Simulation summary

crystal  symmetry  functional  EFG tensor eigenvalue V_zz for Au [×10²¹ V/m²]  Au quadrupolar asymmetry parameter η_Q
Ba2Pd4AuSb3  P-4m2  r²SCAN  15.8  0.00